Computed values

1. B2NAs [Pm], neutral N-on-As antisite (site 1 of 3), 24-atom cell, from the pure elements: DFT (PBEsol) E_f -2.4 eV
2. LaYTa₂O₈ [C2], neutral Y on the Ta site (site 2 of 2), 24-atom cell, from the pure elements: SevenNet-l3i5 (machine-learned potential) E_f 4.2 eV
3. Na₃BN₂ [P2₁/c], neutral missing Na atom (4-fold site), 24-atom cell, from the pure elements: MACE-MPA-0 (machine-learned potential) E_f 0.9 eV
4. HfWC [P3m1], neutral missing W atom, 27-atom cell, from the pure elements: DFT (PBE) (remark: doubtful: it includes the strain energy of another functional's geometry) E_f 4.0 eV
5. Se (selenium) [P3₁21], neutral Cu interstitial, 27-atom cell, from the pure elements: PBE+D4 (remark: doubtful: it includes the strain energy of another functional's geometry) E_f 1.4 eV
6. ZrPtGe2 [Pmn21], neutral Zr interstitial, 32-atom cell, from the pure elements: PET-OMAD-S (machine-learned potential) E_f 0.5 eV
7. KMo₂AgC₂ [P-6m2], neutral missing Mo atom, 24-atom cell, from the pure elements: DFT (PBE) E_f 2.2 eV
8. LiAlH4 [I41/a], neutral Al-on-Li antisite, 60-atom cell, from the pure elements: DFT-LDA E_f 2.9 eV
9. rhombohedral antimony, neutral N interstitial, 32-atom cell, from the pure elements: DFT (PBE) E_f 2.3 eV
10. AgAl [P-6m2], neutral native Al interstitial, under +0.8% of biaxial strain in the (0001) plane, 36-atom cell, Ag-rich: MACE-MPA-0 (machine-learned potential) E_f 2.8 eV
11. beta-Li3N [P63/mmc], neutral H interstitial, 24-atom cell, Li-rich: PBE+D3(BJ) (remark: doubtful: it includes the strain energy of another functional's geometry) E_f 1.1 eV
12. ScInZr2N4 [R3m], neutral In-on-Zr antisite (site 1 of 2), 32-atom cell, from the pure elements: r2SCAN+rVV10 (remark: doubtful: it includes the strain energy of another functional's geometry) E_f 5.4 eV
13. Mo (molybdenum), neutral N interstitial, 32-atom cell, from the pure elements: r2SCAN meta-GGA E_f 0.6 eV
14. ScInN2 [R-3m], neutral Sc-on-In antisite, 28-atom cell, from the pure elements: DFT-LDA (remark: doubtful: it includes the strain energy of another functional's geometry) E_f -4.6 eV
15. Li₄RhH₄ [I4/m], neutral missing H atom, 36-atom cell, from the pure elements: AM05 (remark: doubtful: it includes the strain energy of another functional's geometry) E_f 1.0 eV
16. NbAl12 [Im-3], neutral B interstitial, 26-atom cell, Al-rich: PET-OMat-S (machine-learned potential) E_f 0.6 eV
17. C54 titanium disilicide [Fddd], neutral N interstitial, under -3% of biaxial strain in the (010) plane, 36-atom cell, Si-rich: DFT (PBE) E_f 1.6 eV
18. Ga5Al2Sb7 [Imm2], neutral Al vacancy, 28-atom cell, from the pure elements: DFT (PBEsol) (remark: doubtful) E_f 2.0 eV
19. SnGe₂ [P3m1], neutral F interstitial, 24-atom cell, Ge-rich: DFT (PBE) (remark: doubtful: it includes the strain energy of another functional's geometry) E_f -2.1 eV
20. Al₂GaBNP₃ [Amm2], neutral missing Ga atom, 32-atom cell, from the pure elements: DFT (PBEsol) E_f 3.0 eV
21. stannite-type Cu₂CdSnTe₄, neutral missing Cd atom, 32-atom cell, from the pure elements: WC E_f 1.3 eV
22. NbW₂MoSe₈ [Pmm2], neutral missing Se atom (next to 1 Mo and 2 W), 24-atom cell, from the pure elements: PET-OMat-S (machine-learned potential) (remark: doubtful: it includes the strain energy of another functional's geometry) E_f 3.1 eV
23. Pb₅SnS₄Se₂ [P-1], neutral missing S atom (next to 4 Pb and 2 Sn), 24-atom cell, from the pure elements: PET-OMAD-S (machine-learned potential) E_f 2.1 eV
24. SnPt₃S₂Se₆ [P3m1], neutral missing S atom (next to 3 Sn), 36-atom cell, from the pure elements: PET-OMat-S (machine-learned potential) (remark: doubtful: it includes the strain energy of another functional's geometry) E_f 1.1 eV